Simulation summary

Calculations on ScInN2 [C2/m] (-1.5% isotropic strain within the (001) plane) with PET-MAD-S 1.6 (machine-learned potential) (remark: without LO-TO splitting) yield a highest optical phonon frequency at Γ of 627 cm^-1.